Computed values

Calculations on Mg solute at the Σ9 (111)/(-1-15)[1-10] asymmetric tilt GB in fcc Cu (substituting for Cu 1.0 Å from the boundary plane, one solute atom per 1.00 nm²) with r²SCAN (remark: this method missed its lab check) yield a segregation energy ΔE_seg from a bulk Cu substitutional site (negative if bound) of -0.36 eV.

Calculations on Mn at the coincidence interface of Cu(111) with N-terminated TiN(111) (substituting on the most compressed Cu site, one solute atom per 0.66 nm², matched at 4:3 surface cells, rotated by 30°, TiN strained by -2.4% and -2.4%) with r²SCAN (remark: not checked against measurements; an idealized interface, with no sites tried inside the TiN) yield a segregation energy ΔE_seg from a bulk Cu substitutional site (negative if bound) of -0.08 eV.

Calculations on In at the Cu/TaN coincidence phase boundary, (111) plane of Cu against the Ta-terminated (0001) plane of WC-type TaN (one solute atom per 0.66 nm², matched at 4:3 surface cells, rotated by 30°, TaN strained by -0.6% and -0.6%) with PBEsol (remark: not checked against measurements; an idealized interface, with no sites tried inside the TaN) yield a segregation energy at the preferred site with respect to the substitutional position in bulk Cu (negative = exothermic) of -0.08 eV.